r2SCAN+rVV10 predicts that Rb₃ScV₂O₈ (space group No. 164) has a net magnetic moment of 0.00 μB/atom. r2SCAN gives PaFeAl (space group No. 189) a formation energy of -0.23 eV/atom. the study of a defect (r2SCAN, against HSE06's band edges) predicts that the point defect Zn_{Si} in NiSi₆₄ (space group No. 166) has a defect's formation energy in mid-gap, under the growth that favours it of 1.25 eV. r2SCAN gives Bi₁₅GaV₁₆O₆₄ (space group No. 119) a density of 6.19 g/cm³, an energy above competing phases of 22 meV/atom and a cohesive energy of 5.17 eV/atom. r2SCAN+rVV10, harmonic gives Sr₂Cu₂ZrSe₅ (space group No. 12) a lowest optical phonon at Γ (negative if imaginary) by r2SCAN of 49 cm⁻¹, a highest phonon at Γ without the LO shift by r2SCAN of 221 cm⁻¹, a lowest phonon among the waves that double the cell (negative if imaginary) by r2SCAN of 33 cm⁻¹, a most imaginary phonon (negative, or 0 if there is none) by r2SCAN of 0 cm⁻¹, a top of the phonon spectrum by r2SCAN of 231 cm⁻¹ and a mean phonon frequency by r2SCAN of 131 cm⁻¹. r2SCAN+rVV10 gives CdSnAsP (space group No. 24) a volume of 26.5 Å³/atom. r2SCAN predicts that K₂PdS₂(001) (space group No. 71) has a surface energy of 0.44 J/m2. r2SCAN gives Mn₂ZnN (space group No. 63) an energy of the cheapest swap of two unlike atoms of 1.63 eV. RPBE gives Fe₅Pt₄(110) (space group No. 139) (remark: on (110), next to Pt) a barrier to splitting gaseous H2 in RPBE of 0.16 eV and a transition-state energy for splitting H2 in RPBE of 0.16 eV. r2SCAN+rVV10 gives Co₅B₂P (space group No. 140) a density of 7.97 g/cm³, an energy above competing phases of 58 meV/atom, a cohesive energy of 5.41 eV/atom and a states at Fermi level of 0.52 per eV per atom. r2SCAN gives FeSi₃₁B₁₆P₁₆ (space group No. 5) a net magnetic moment of 0.00 μB/atom. r2SCAN, against HSE06's band edges predicts that the point defect Agᵢ in Bi₃ScO₆ (space group No. 148) has a defect's donor level, below the conduction-band bottom of 0.92 eV, a defect's acceptor level, above the valence-band top of 2.55 eV and a defect's deepest level, from the nearer band edge of 0.92 eV.